Simulation summary

Dy-Th-Ni compound DyThNi₄ (Pmmm), (111) face
functional: r²SCAN
E_vac − EF: 3.49 eV

CFO₃Rb₃ (R3̄c)
functional: diffusion Monte Carlo on cohesion (with LDA's fixed nodes, against r2SCAN)
DMC correction to the cohesive energy: 0.02 eV/atom

NiAs-type niobium monosulfide
functional: PBEsol+DMFT at 600 K with a fixed double counting, paramagnetic
DMFT bandgap Eg in the PM phase: 0.0 eV
DMFT mass renormalization: 1.12
Sommerfeld parameter γ per f.u. in dynamical mean-field theory (DMFT): 3.6 mJ/(mol K²)
instantaneous local moment (DFT+DMFT): 1.692 μ_B
long-time local moment from DMFT: 0.14 μ_B

calcium gallium tin nitride CaGa₂SnN₄ (I4̄2m), (103) face
functional: r²SCAN
surface formation energy: 1.43 J m⁻²

mercury gallium sulfide Hg₃Ga₂S₆ (R3)
functional: HSE
calculated E_gap: 1.75 eV

GeK₂OS₂ (P2₁/c)
functional: r²SCAN
volume: 24.8 Å^3/atom

cobalt aluminum silicide Co₅Al₄Si (P4/mmm)
functional: r²SCAN
volume: 11.1 Å^3/atom

CrAsO4 (Pnma)
functional: r2SCAN+U
shear modulus G: 67 GPa
E: 166 GPa

strontium palladium silicide SrPd₄Si (P6/mmm)
functional: r²SCAN
net magnetization: 0.00 Bohr magnetons per atom

C₄F₁₂P₂ (P1̄)
functional: r2SCAN+rVV10
bulk modulus K: 12 GPa

cesium thorium telluride Cs₂Th₂Te₅ (Cmce)
functional: r2SCAN+rVV10
calculated minimum direct energy gap: 0.52 eV

lead tin selenide Pb₄SnSe₅ (R3̄m), (101̄7) face
functional: r2SCAN+rVV10
surface formation energy: 0.37 J m⁻²